DFT results

When an Al_Si center (5-fold site) in orthorhombic Rh₄TiLa₂Si₃ [#21] (1 in 9) is calculated with DFT-r2SCAN, the density of states within about 0.4 eV of the Fermi level is 0.651 states/eV per atom.

When a (100)-oriented tetragonal Zn₂Co₅Fe surface [#139] (5.9 Å film) is calculated with DFT-HSE06 (remark: doubtful: the cells may be in different spin or electronic states, so their differences needn't come from the stated change), the work function is 4.68 eV.